{"compound": "AsCo12P11Ta6", "space_group": "P31m", "method": "HSE03", "density of states within about 0.4 eV of the Fermi energy [states/eV per atom]": 0.397}
{"compound": "niobium tungsten molybdenum sulfide NbW2MoS8", "space_group": "P1", "system": "Ta dopant on a W site (Ta_W) (site 1 of 2), 1-in-6 replacement", "method": "GFN1-xTB (tight binding)", "density of states within about 0.4 eV of the Fermi energy [states/eV per atom]": 0.508}
{"compound": "lithium strontium tantalum oxide LiSr3TaO6", "space_group": "R-3c", "system": "neutral Ta vacancy defect (Vac_Ta), 44-atom supercell", "method": "r2SCAN meta-GGA", "total magnetic moment per cell [μ_B]": 5, "largest local spin magnetic moment μ_spin [μ_B]": 0.537}
{"compound": "(001) intermetallic Pt8PdAl2 surface", "space_group": "C2/m", "system": "17.8 Å thin film", "method": "vdW-DF3-opt2", "remark": "doubtful: it includes the strain energy of another functional's geometry", "γ_surf [J m-2]": 2.12}